Computed values

Crystal, Space group, System, Method, Remark, Result
NaH₄N₃C₃O₄, P-1, -, PBE+D3(BJ), doubtful, hole eff. mass (directional harmonic avg.) 6.673 mₑ
GeWO₅, I4mm, -, PBE, doubtful, hole eff. mass (directional harmonic avg.) 1.442 mₑ
aluminum tantalate, Cmc2₁, "[001], [010] shear strain component = +6.75%", PBEsol, doubtful, hole eff. mass (directional harmonic avg.) 1.322 mₑ
X1-LSO, -, (001) in-plane biaxial strain of -2.25%, PBE, -, hole eff. mass (directional harmonic avg.) 2.034 mₑ; average in-plane stress (tensile positive) -6.279 GPa
α-quartz SiO2, P3221, -1% biaxial strain in the (0001) plane, LDA, doubtful, hole eff. mass (directional harmonic avg.) 3.230 mₑ
marcasite-type RuP2, Pnnm, -, TPSS, doubtful, hole eff. mass (directional harmonic avg.) 0.319 mₑ
Cs₂SnPbCl₃Br₃, Pm, -, PBE, -, hole eff. mass (directional harmonic avg.) 0.207 mₑ
HfSSe, P3m1, (0001) in-plane biaxial strain of +3%, r2SCAN+D3(BJ), doubtful, hole eff. mass (directional harmonic avg.) 0.314 mₑ
zinc silicon nitride, P3m1, +2% uniaxial strain parallel to [0001], LDA, -, hole eff. mass (directional harmonic avg.) 0.706 mₑ; E(ε) − E(0) 4.955 meV atom⁻¹; uniaxial tensile stress (negative in compression) 7.763 GPa
TiWO₅, Pm, "+2% (001) biaxial strain, out-of-plane dimension fixed", r²SCAN, -, hole eff. mass (directional harmonic avg.) 2.088 mₑ; E(ε) − E(0) 14.48 meV atom⁻¹; average in-plane stress (tensile positive) 9.859 GPa
WMoS₄, -, "2D sheet, uniaxial strain ε_xx = -0.75%, x ∥ shortest lattice vector", GFN1-xTB (tight binding), doubtful, hole eff. mass (directional harmonic avg.) 1.207 mₑ
RbFeCl4, P4/mmm, -, PBEsol, -, hole eff. mass (directional harmonic avg.) 0.624 mₑ
SnGeSiS₆, Cc, pressurized to 3 GPa, LDA, -, hole eff. mass (directional harmonic avg.) 0.761 mₑ
sodium germanate, Cmc2₁, -, r²SCAN, doubtful, hole eff. mass (directional harmonic avg.) 3.392 mₑ
InAl₃Sb₂As₂, C2, -, PBEsol, -, hole eff. mass (directional harmonic avg.) 0.162 mₑ
CdZnSe₂, P3m1, -, GLLB-SC, -, hole eff. mass (directional harmonic avg.) 0.311 mₑ
tantalum pentoxide, Cmmm, (001) in-plane biaxial strain of -0.8%, SCAN, -, hole eff. mass (directional harmonic avg.) 2.102 mₑ
tungsten ditelluride, -, "2D sheet, +0.75% in-plane biaxial strain", LDA, -, hole eff. mass (directional harmonic avg.) 0.406 mₑ
CdPbSe₂, R-3m, -, LDA, doubtful: the gap is so narrow that the bands may be inverted, hole eff. mass (directional harmonic avg.) 0.370 mₑ
HfZrO4, C2/m, -, PBE, doubtful, hole eff. mass (directional harmonic avg.) 0.717 mₑ
AuSbV₂O₇, C2, -, PBEsol, doubtful, hole eff. mass (directional harmonic avg.) 1.810 mₑ
WMoSe4, -, "sheet, on the lattice of WMoS4", GLLB-SC, -, hole eff. mass (directional harmonic avg.) 0.637 mₑ
MgCd₂HgS₄, P3m1, -, PBEsol, -, hole eff. mass (directional harmonic avg.) 0.283 mₑ
SnZrSe4, I-4, +3% biaxial strain in the (001) plane, GLLB-SC, -, hole eff. mass (directional harmonic avg.) 0.983 mₑ
Na7LiB4O10, P1, -2% biaxial strain in the (001) plane, PBE, doubtful, hole eff. mass (directional harmonic avg.) 6.936 mₑ
GeSi₂O₆, C2/c, in the unit cell of SnSi₂O₆, r²SCAN, doubtful, hole eff. mass (directional harmonic avg.) 3.454 mₑ
aluminum phosphide, R-3m, in the unit cell of GaP, LDA, -, hole eff. mass (directional harmonic avg.) 0.234 mₑ
Al₄SnO₈, C2/m, -, PBE+D3(BJ), -, hole eff. mass (directional harmonic avg.) 4.499 mₑ
SnPN₃, Amm2, -, PBEsol, -, hole eff. mass (directional harmonic avg.) 0.858 mₑ
calcium carbonate, Pnma, (001) in-plane biaxial strain of -1.6%, r²SCAN, -, hole eff. mass (directional harmonic avg.) 2.715 mₑ; E(ε) − E(0) 1.782 meV atom⁻¹; average in-plane stress (tensile positive) -1.397 GPa
tetragonal cesium lead iodide, -, (001) in-plane biaxial strain of +1%, PBE, -, hole eff. mass (directional harmonic avg.) 0.232 mₑ; E(ε) − E(0) 0.799 meV atom⁻¹; average in-plane stress (tensile positive) 0.259 GPa
AlB₂P₂As, I-4m2, -, PBEsol, -, hole eff. mass (directional harmonic avg.) 0.277 mₑ; VRH shear modulus G 87.98 GPa; Young's modulus (Voigt–Reuss–Hill average) 213.3 GPa; elastic tensor component C11 253.6 GPa; elastic tensor component C12 31.51 GPa